Computed values

r2SCAN+rVV10 predicts that the band of the bend of H bonded to Ge and Si (mixed with the bend of GeH bonded to two Si; the lower in wavenumber of 2 such; one mode per cell) at the reacting site after the step Cl* + H* → HCl(g) (with both atoms from the first of two neighbouring top atoms that aren't dimerised (SiH-Cl and GeH-H); each site atom also has an outer H) on Si(001)-(2×1) surface terminated with hydrogen except at the reaction site (cell area 2.4 nm²) (remark: the product may have lower forms) has a proportion of the band due to the named motion of 73 %.

r2SCAN+rVV10 predicts that the band of the torsion of OH bonded to Si (one mode per cell) at the reacting site after the step O-H* + Si(nPr)(OMe)3 → O-Si(nPr)(OMe)2* + MeOH on amorphous SiO₂ with a surface OH density of 4.1 nm⁻² (cell area 1.5 nm²) (remark: one small patch, and a learned potential made the glass; the product may have lower forms; less sure, as it couples to atoms that were held) has a proportion of the band due to the named motion of 52 %.

r2SCAN+rVV10 predicts that the band of the Si-Cl stretch of Cl bonded to Si (mixed with the motion of the slab's own bonds; one mode per cell) at the reacting site after the step O-H* + SiH2Cl2 → O-SiH2Cl* + HCl on α-Al₂O₃(0001) (hydroxylated, bridging OH: 15.3 nm⁻²) (cell area 1.4 nm²) (remark: the product may have lower forms; less sure, as it couples to atoms that were held) has a proportion of the band due to the named motion of 43 %.

r2SCAN+rVV10 gives the band of the scissor of NH2 bonded to Si (mixed with the antisymmetric deformation of CH3 bonded to N; one mode per cell) at the reacting site after the step N-H* + SiMe2(NMe2)2 → N-SiMe2(NMe2)* + HNMe2 on β-Si3N4(0001) with 6.0 NH2 and 6.0 NH per nm² (1.5 nm² cell) (remark: the product may have lower forms) a proportion of the band due to the named motion of 68 %.

r2SCAN+rVV10 predicts that the band of the wag of CH2 bonded to C and S (mixed with the rock of CH3 bonded to C; one mode per cell) at the reacting site after the step EtSH → SEt* + H* (EtSH dissociates at a bond to H) on bare Cu(111) (0.9 nm² cell) (remark: the product may have lower forms) has a proportion of the band due to the named motion of 75 %.

r2SCAN+rVV10 gives the band of the bend of GeH bonded to Ge and two Si (mixed with the bend of GeH bonded to two Ge and Si; 4 modes per cell) on Si₀.₅Ge₀.₅(100)-(2×1) at 1 ML H coverage (one H on each dimer atom) (cell area 1.2 nm²) (remark: one random arrangement of the alloy) a proportion of the band due to the named motion of 74 %.

r2SCAN+rVV10 predicts that the band of the wag of SH2 bonded to Zn (the lower in wavenumber of 2 such; 3 modes per cell) on zinc-blende ZnS(110) with 1 ML of H₂S (one per surface Zn), one-third dissociated into SH and H (cell area 1.2 nm²) has a proportion of the band due to the named motion of 77 %.

r2SCAN+rVV10 gives the band of the skeletal bend at C bonded to two C and N (mixed with the bend of CH bonded to two C; the highest in wavenumber of 4 such; one mode per cell) at the reacting site after the step OH* + aniline → NHPh* + H2O on HfO₂(1̄11) (monoclinic, hydroxylated, terminal OH 2.3/nm², bridging OH 2.3/nm²) (cell area 1.3 nm²) (remark: the product may have lower forms) a proportion of the band due to the named motion of 50 %.

r2SCAN+rVV10 predicts that the band of the umbrella of CH3 bonded to N (mixed with the antisymmetric deformation of CH3 bonded to N; antisymmetric deformation of CH3 bonded to Si; the higher in wavenumber of 2 such; one mode per cell) at the reacting site after the step SiMe3(NMe2) → SiMe3* + NMe2* on bare AlN(10-10) (cell area 0.9 nm²) (remark: the product may have lower forms) has a proportion of the band due to the named motion of 37 %.

r2SCAN+rVV10 gives the band of the bend of NH bonded to N and two Ru (the lower in wavenumber of 2 such; one mode per cell) at the reacting site after the step N2H4 → NHNH2* + H* (N2H4 dissociates at a bond to H) on uncovered (0001) face of ruthenium (cell area 1.0 nm²) (remark: the product may have lower forms) a proportion of the band due to the named motion of 76 %.

r2SCAN+rVV10 predicts that the band of the skeletal bend at OH bonded to three In (mixed with the skeletal bend at In bonded to six O; one mode per cell) at the reacting site after the step O-H* + HfCl4 → O-HfCl3* + HCl on hydroxylated (111) surface of bixbyite In₂O₃ with a bridging OH density of 3.4 nm⁻² (cell area 1.8 nm²) (remark: the product may have lower forms; less sure, as it couples to atoms that were held) has a proportion of the band due to the named motion of 29 %.

r2SCAN+rVV10 predicts that the band of the rock of CH3 bonded to Si (mixed with the antisymmetric Si-C stretch of CH3 bonded to Si; the 3rd highest in wavenumber of 3 such; 2 modes per cell) at the reacting site after the step O-H* + SiMe3(NMe2) → O-SiMe3* + HNMe2 on hydroxylated (1̄11) surface of monoclinic ZrO₂ with 4.5 bridging OH groups per nm² (cell area 1.3 nm²) (remark: the product may have lower forms) has a proportion of the band due to the named motion of 75 %.

r2SCAN+rVV10 gives the band of the rock of CH3 bonded to N (mixed with the rock of CH3 bonded to C; the lower in wavenumber of 2 such; 4 modes per cell) at the reacting site after the step Ge-H* + Hf(NEtMe)4 → Ge-Hf(NEtMe)3* + HNEtMe on Ge(100)-(2×1):H with one H bonded to each Ge of every dimer (cell area 1.3 nm²) (remark: the product may have lower forms) a proportion of the band due to the named motion of 61 %.

r2SCAN+rVV10 gives the band of the symmetric stretch of H bonded to two Ga (mixed with the antisymmetric stretch of H bonded to two Ga; one mode per cell) at the reacting site after the step H2(g) → H* + H* (at an adatom and the nearest rest atom (bare Ga and bare Ga)) on clean GaN(0001)-2×2 with Ga adatoms (cell area 1.0 nm²) (remark: the product may have lower forms) a proportion of the band due to the named motion of 51 %.